| Formula | Symmetry | Case | Functional | Result |
|---|---|---|---|---|
| Ac4O4Br3Cl | I4mm | - | r2SCAN | average electronic part of the relative permittivity 3.984; zero-frequency electronic refractive index (directional average) 1.996; Δn (n_e − n_o) -0.038 |
| PbGe3O8 | No. 71 | point defect V_{O}⁰ (site 1 of 3), simulation box of 24 atoms | HSE06@PBE | calculated largest eigenvalue gap in the neighborhood of the Fermi level 1.960 eV; calculated E_LUMO − E_HOMO 1.960 eV |
| alpha-PdBi2 (001) surface | - | 5.6 Å thick layer | PBE | mean nearest-neighbour (NN) spacing 2.810 Å; distance between the top and bottom atomic planes of the slab 3.356 Å; separation of the closest pair of atoms 2.807 Å |
| nickel (Ni) | - | (111) surface plane, 7.9 Å thick layer | PBE | net magnetization 0.6 μ_B/atom |